RPBE + dilute-defect thermodynamics run on Ni5Al3 in Cmmm, No. 65, Ni content 0.2 at.% above stoichiometry, b axis longer than a (remark: the same calculation in r2SCAN missed its lab check on diffusion in compounds; a lower form of the defect may exist) finished: Ea = E_f + Em for diffusion along [001] mediated by Ni antisite-vacancy pairs at 300 °C, effective value = 2.47 eV